Calculated properties

When the fcc Ir(111) / Rh2Si-terminated MnP-type RhSi(101) junction (listed from the bottom up, matched at 12:3 surface cells, strained by up to 1.8%, close-packed rows parallel) is calculated with DFT (r2SCAN) (remark: an idealized interface), the net Bader charge per unit area of the lower Ir is -5.5 e/nm² and the areal net Bader charge of the upper RhSi is 5.5 e/nm².

When the junction of face-centered cubic iridium (111) with IrAl(110) in the CsCl structure (stack given from the bottom up, 15/8 in-plane cell matching, maximum strain 1.9%, parallel close-packed rows) is calculated with DFT (r2SCAN) (remark: an idealized interface), the net Bader charge per unit area of the lower Ir is -4.9 e/nm² and the areal net Bader charge of the upper IrAl is 4.9 e/nm².

When the fcc-Ir(111)/bcc-Mo(110) (4 ML)/fcc-Ir(111) junction (stacking sequence from the bottom, 15:14:15 surface-cell match, coherency strain at most 1.4%, relative azimuthal rotation of close-packed rows between neighbours 11° then 11°, untwinned leads of identical orientation) is calculated with DFT (r2SCAN) (remark: an idealized interface), the net Bader charge per unit area of the lower Ir is -4.9 e/nm², the σ_Bader(Mo) is 9.8 e/nm² and the electrons lost per unit area by the upper Ir (Bader analysis, negative if gained) is -4.9 e/nm².

We ran DFT (r2SCAN) on the fcc Ir(111) / about 10 Å of melt-quenched Ti2ON / fcc Ir(111) junction (the lowest in energy of 3 small samples, listed from the bottom up, close-packed rows parallel, the two leads aligned) (remark: a learned potential made the glass) and found that its net Bader charge per unit area of the lower Ir is -6.1 e/nm², its Ti2ON net Bader charge per unit interface area is 12.2 e/nm² and its electrons lost per unit area by the upper Ir (Bader analysis, negative if gained) is -6.1 e/nm².

We ran DFT (r2SCAN) on the fcc Ir(111) / 7 atomic planes of N-terminated WC-type TaN(0001) / fcc Ir(111) junction (bottom/middle/top, surface cell ratio 16:13:16, ε_max = 1.8%, in-plane rotation of close-packed rows between adjacent crystals 14° (lower interface), 14° (upper interface), twin-related leads) (remark: an idealized interface) and found that its net Bader charge per unit area of the lower Ir is 3.7 e/nm², its TaN net Bader charge per unit interface area is -7.3 e/nm² and its electrons lost per unit area by the upper Ir (Bader analysis, negative if gained) is 3.6 e/nm².

When the metal/barrier/metal stack of fcc Ir(111), 4 atomic planes of NaCl-structure TaC(001), and fcc Ir(111) (stacking sequence from the bottom, 15:10:15 surface-cell match, coherency strain at most 2.4%, relative azimuthal rotation of close-packed rows between neighbours 4° then 4°, untwinned leads of identical orientation) is calculated with DFT (r2SCAN) (remark: an idealized interface), the net Bader charge per unit area of the lower Ir is -3.2 e/nm², the TaC net Bader charge per unit interface area is 5.5 e/nm² and the electrons lost per unit area by the upper Ir (Bader analysis, negative if gained) is -2.2 e/nm².

We ran DFT (r2SCAN) on the fcc Ir(111) / melt-quenched Ta3SiN2 (≈ 10 Å) / fcc Ir(111) trilayer (most stable of 3 small sampled cells, bottom-to-top order, close-packed rows aligned, the two electrodes aligned) (remark: a learned potential made the glass) and found that its net Bader charge per unit area of the lower Ir is -7.7 e/nm², its Ta3SiN2 net Bader charge per unit interface area is 14.8 e/nm² and its electrons lost per unit area by the upper Ir (Bader analysis, negative if gained) is -7.1 e/nm².

When the fcc Ir(111) / 4 atomic planes of CsCl-type NiAl(110) / fcc Ir(111) junction (listed from the bottom up, matched at 13:7:13 surface cells, strained by up to 1.8%, close-packed rows parallel, the two leads twinned) is calculated with DFT (r2SCAN) (remark: an idealized interface), the net Bader charge per unit area of the lower Ir is -7.7 e/nm², the NiAl net Bader charge per unit interface area is 15.5 e/nm² and the electrons lost per unit area by the upper Ir (Bader analysis, negative if gained) is -7.7 e/nm².

We ran DFT (r2SCAN) on the fcc Ir(111) / 1 atomic plane of hcp Ti(0001) / fcc Ir(111) junction (bottom/middle/top, surface cell ratio 16:13:16, ε_max = 1.8%, in-plane rotation of close-packed rows between adjacent crystals 14° (lower interface), 14° (upper interface), twin-related leads) (remark: an idealized interface; a layer is distorted or partly rebuilt) and found that its net Bader charge per unit area of the lower Ir is -9.0 e/nm², its σ_Bader(Ti) is 17.9 e/nm² and its electrons lost per unit area by the upper Ir (Bader analysis, negative if gained) is -9.0 e/nm².

We ran DFT (r2SCAN) on the junction of face-centered cubic iridium (111) with Ru2Al3(110) in the Os2Al3 structure (bottom layer named first, 15:3 surface-cell coincidence, residual strain ≤ 2.1%, close-packed rows at 25° to those of the preceding crystal) (remark: an idealized interface) and found that its net Bader charge per unit area of the lower Ir is -6.2 e/nm² and its areal net Bader charge of the upper Ru2Al3 is 6.2 e/nm².

We ran DFT (r2SCAN) on the fcc-Ir(111)/bcc-W(110) (2 ML)/fcc-Ir(111) junction (bottom/middle/top, surface cell ratio 15:14:15, ε_max = 1.8%, in-plane rotation of close-packed rows between adjacent crystals 11° (lower interface), 11° (upper interface), twin-related leads) (remark: an idealized interface) and found that its net Bader charge per unit area of the lower Ir is -5.2 e/nm², its σ_Bader(W) is 10.3 e/nm² and its electrons lost per unit area by the upper Ir (Bader analysis, negative if gained) is -5.2 e/nm².

We ran DFT (r2SCAN) on the fcc Ir(111) / D513 Ni2Al3(11-20) junction (bottom layer named first, 11:2 surface-cell coincidence, residual strain ≤ 2.6%, close-packed rows at 2° to those of the preceding crystal) (remark: an idealized interface) and found that its net Bader charge per unit area of the lower Ir is -8.4 e/nm² and its areal net Bader charge of the upper Ni2Al3 is 8.4 e/nm².

We ran DFT (r2SCAN) on the junction of face-centered cubic iridium (111) with RuAl(110) in the CsCl structure (stack given from the bottom up, 15/8 in-plane cell matching, maximum strain 1.7%, parallel close-packed rows) (remark: an idealized interface) and found that its net Bader charge per unit area of the lower Ir is -5.5 e/nm² and its areal net Bader charge of the upper RuAl is 5.5 e/nm².

We ran DFT (r2SCAN) on the fcc Ir(111)/hcp Ru(0001)/fcc Ir(111) junction with 4 atomic layers of Ru (bottom layer first, strain ≤ 0.4%, close-packed directions parallel, both leads aligned) (remark: an idealized interface) and found that its net Bader charge per unit area of the lower Ir is -1.8 e/nm², its σ_Bader(Ru) is 3.7 e/nm² and its electrons lost per unit area by the upper Ir (Bader analysis, negative if gained) is -1.8 e/nm².